## YPt2Pb [P63/mmc], (11-20) surface
RPBE results
RPBE ΔE_ads(*C): 2.72 eV
ΔE_ads(CH₃) at the RPBE level: 0.81 eV
energy of adsorption of C minus that of CH₃ using the Hammer–Hansen–Nørskov revised PBE (RPBE) functional: 1.91 eV

## CeTh₂O₆ [Immm]
HSE06 results
theoretical direct band gap: 3.56 eV